At the HISS level, trigonal Ti2CoPd2Si4 (P-3m1) (uniaxial [11-20] strain of +1.6%) shows a calculated bandgap of 0.00 eV.
According to DFT (PBEsol), monoclinic chromium ditelluride (CrTe2) (C2/m) (spin-parallel state) has an electronic density of states near the Fermi level (within about 0.4 eV) of 0.514 states/eV per atom, a spin polarisation near the Fermi level of 50.51 % and a maximum local spin moment of 2.639 μ_B.